First-principles data

[HSE06] oxygen vacancy after F addition in the near-interface region of Al2O3 (amorphous) on In2O3(001) (bixbyite), 5.2 Å from interface 1 on the amorphous Al2O3 side (remark: one site in one model; the defect moves or rebonds away from this site; includes a wider rearrangement of the stack; not checked against measurements): binding energy (positive if bound) relative to a free F atom (charge +1 before and after) = 7.21 eV, binding energy (positive if bound) relative to a free F atom (Fermi level at the CBM of bixbyite In2O3) = 7.21 eV
[HSE06] a Si dangling bond (backed by three O) with added F near the interface of SiO2 on Si(001) (model 4), 3.3 Å into the amorphous SiO2 from interface 1 (remark: one site in one model; the site was built around H, so may be tight; a lower structure may be missing; not checked against measurements): binding energy (positive if bound) relative to a free F atom (charge 0 before and after) = 6.91 eV, binding energy (positive if bound) relative to a free F atom (Fermi level at the CBM of Si) = 6.91 eV
[HSE06] Al in place of Ga with additional F near the interface of amorphous SiO2 atop amorphous InGaZnO4 in model 2, 4.1 Å from interface 1 on the amorphous InGaZnO4 side (remark: one site in one model; not checked against measurements): binding energy (positive if bound) relative to a free F atom (charge 0 before and after) = 1.48 eV
[HISS] V_O–F complex near the a-HfO2/a-In3GaZn2O8 interface, 2.9 Å from interface 1 on the amorphous In3GaZn2O8 side (remark: one site in one model; includes a wider rearrangement of the stack; a lower structure may be missing; not checked against measurements): binding energy (positive if bound) relative to a free F atom (Fermi level at the VBM of amorphous In3GaZn2O8) = 2.26 eV, binding energy (positive if bound) relative to a free F atom (Fermi level at mid-gap of amorphous In3GaZn2O8) = 3.85 eV
[HSE06] tungsten on the gallium site with added fluorine near the interface of a-Al2O3 on a-InGaZnO4, 2.4 Å from interface 1 on the amorphous InGaZnO4 side (remark: one site in one model; includes a wider rearrangement of the stack; not checked against measurements): binding energy (positive if bound) relative to a free F atom (charge +2 before and after) = 5.43 eV, binding energy (positive if bound) relative to a free F atom (Fermi level at the VBM of amorphous InGaZnO4) = 2.57 eV, binding energy (positive if bound) relative to a free F atom (Fermi level at mid-gap of amorphous InGaZnO4) = 3.88 eV, binding energy (positive if bound) relative to a free F atom (Fermi level at the CBM of amorphous InGaZnO4) = 5.19 eV
[HISS] V_O–F complex near the a-HfO2/a-InGa3Zn2O8 interface, 6.3 Å from interface 1 on the amorphous InGa3Zn2O8 side (remark: one site in one model; a nearby site is lower; a lower state of another sort isn't counted; a lower structure may be missing; includes a wider rearrangement of the stack; not checked against measurements): binding energy (positive if bound) relative to a free F atom (Fermi level at the VBM of amorphous InGa3Zn2O8) = 3.60 eV, binding energy (positive if bound) relative to a free F atom (Fermi level at mid-gap of amorphous InGa3Zn2O8) = 5.51 eV
[r2SCAN] V_O–F complex near the a-HfO2/a-In2O3 interface, 0.6 Å from interface 1 on the amorphous In2O3 side (remark: one site in one model; not checked against measurements): binding energy (positive if bound) relative to a free F atom (charge +1 before and after) = 5.61 eV
[HISS] O vacancy with added F near the interface of amorphous Al2O3 on β-Ga2O3(-201), 1.1 Å from interface 1 on the amorphous Al2O3 side (remark: one site in one model; a lower structure may be missing; not checked against measurements): binding energy (positive if bound) relative to a free F atom (Fermi level at the VBM of β-Ga2O3) = 2.89 eV, binding energy (positive if bound) relative to a free F atom (Fermi level at mid-gap of β-Ga2O3) = 5.56 eV
[HSE06] Si4O5N2/Si(001), Si dangling bond (backed by three Si, a model of the Pb1 centre) with added F near the interface, 1.1 Å deep in Si, measured from interface 2 (remark: one site in one model; the site was built around H, so may be tight; a lower structure may be missing; not checked against measurements): binding energy (positive if bound) relative to a free F atom (charge 0 before and after) = 5.31 eV, binding energy (positive if bound) relative to a free F atom (Fermi level at the VBM of Si) = 5.18 eV, binding energy (positive if bound) relative to a free F atom (Fermi level at mid-gap of Si) = 5.31 eV, binding energy (positive if bound) relative to a free F atom (Fermi level at the CBM of Si) = 5.31 eV
[HSE06] As dangling bond (backed by one As, one Ga and one In) with added F near the interface of Al2O3 on As-terminated In0.5Ga0.5As(001), bottom As-terminated (001) In0.5Ga0.5As/Al2O3 interface #2, site 1.3 Å into In0.5Ga0.5As (remark: one site in one model; the site was built around H, so may be tight; a lower structure may be missing; the passivant doesn't stay bonded at the defect; the defect moves or rebonds away from this site; not checked against measurements): binding energy (positive if bound) relative to a free F atom (charge -1 before and after) = 4.00 eV, binding energy (positive if bound) relative to a free F atom (Fermi level at the VBM of In0.5Ga0.5As) = 4.00 eV, binding energy (positive if bound) relative to a free F atom (Fermi level at mid-gap of In0.5Ga0.5As) = 4.00 eV, binding energy (positive if bound) relative to a free F atom (Fermi level at the CBM of In0.5Ga0.5As) = 4.25 eV
[r2SCAN] O vacancy with added F near the interface of SiO2 on the polar faces of 4H-SiC, 0.9 Å into the amorphous SiO2 from interface 1, the Si face (0001) of 4H-SiC against SiO2 (remark: one site in one model; not checked against measurements): binding energy (positive if bound) relative to a free F atom (charge +1 before and after) = 7.04 eV, binding energy (positive if bound) relative to a free F atom (charge 0 before and after) = 4.14 eV, binding energy (positive if bound) relative to a free F atom (Fermi level at the VBM of 4H-SiC) = 6.47 eV, binding energy (positive if bound) relative to a free F atom (Fermi level at mid-gap of 4H-SiC) = 5.17 eV
[r2SCAN] V_O–F complex near the a-HfO2/a-InGaZn4O7 interface, 6.7 Å from interface 1 on the amorphous InGaZn4O7 side (remark: one site in one model; a lower structure may be missing; not checked against measurements): binding energy (positive if bound) relative to a free F atom (Fermi level at the VBM of amorphous InGaZn4O7) = 3.06 eV, binding energy (positive if bound) relative to a free F atom (Fermi level at mid-gap of amorphous InGaZn4O7) = 3.72 eV, binding energy (positive if bound) relative to a free F atom (Fermi level at the CBM of amorphous InGaZn4O7) = 4.38 eV